PET-OMat-S (machine-learned potential) run on TiAl (P-6m2, no. 187) finished: softest optical mode frequency at q = 0 (negative if unstable) = 204.9 cm^-1
DFT-PBE run on HfSSe, free-standing 2D crystal finished: computed lowest direct bandgap = 1.558 eV
DFT (r2SCAN) run on ordered Hf0.5Zr0.5O2 (I41/a, no. 88), +1% uniaxial deformation along [001] finished: computed lowest direct bandgap = 4.946 eV
rSCAN run on HfOSe (F-43m, no. 216) finished: enthalpy of formation = -1.6 eV atom⁻¹